r²SCAN+rVV10 predicts that monoclinic C16H12F4N2 in P2_1/c has an effective mass of holes at 6° to the c-axis of 1.0 mₑ and a hole effective mass m_h* at 6° from the (100) normal of 13 mₑ.
r2SCAN gives tetragonal WPr2C2 in P4_2/mnm a σ_abs/V for a small spherical nanoparticle in water at λ = 400–700 nm of 16 μm²/μm³ and a σ_abs/V for a small spherical nanoparticle in water at λ = 700–1350 nm of 5.9 μm²/μm³.
r2SCAN predicts that hexagonal Tc2LaBa3O9 in P6_3/mmc has a ⟨q_Bader⟩(Ba) of 1.60 e, a ⟨q_Bader⟩(La) of 2.09 e, a ⟨q_Bader⟩(Tc) of 2.13 e and a ⟨q_Bader⟩(O) of -1.24 e.
r²SCAN+rVV10 shifted to the HSE06 gap gives Rb2Au2ZrSe4 in C222 a n_∞ of 2.51, an electronic dielectric constant of 6.32, a refractive index at a wavelength of 589 nm of 2.84, a static electronic birefringence of 0.088, a birefringence Δn at 589 nm of 0.043 and a direct absorption edge (α = 1 μm⁻¹) of 2.01 eV.
r2SCAN predicts that tetragonal Ag2ZrMg in P4/mmm has a modulus of the zirconium nuclear quadrupole coupling e²Qq/h of 7.98 MHz, a highest nuclear quadrupole resonance frequency of zirconium of 2.39 MHz, an EFG tensor eigenvalue V_zz for Ag of -2.06 ×10²¹ V/m² and an asymmetry parameter of the electric field gradient at Ag of 0.01.
r2SCAN predicts that NiPtSb4 in P2/m has a minimum Ni–Sb interatomic distance of 2.53 Å and a minimum Pt–Sb interatomic distance of 2.68 Å.
r2SCAN gives the 155Gd Mössbauer spectrum of SrGd2O4 in Fd-3m a Gd isomer shift relative to the SmPd3 source of 0.50 mm/s, a signed quadrupole coupling constant (QCC) of Gd of -7.47 mm/s, an EFG tensor eigenvalue V_zz for Gd of -17.0 ×10²¹ V/m² and an asymmetry parameter of the electric field gradient at Gd of 0.00.
r2SCAN predicts that orthorhombic ScFrO2 in Pna2_1 has an energy offset between the first and second valence bands of 0.00 eV.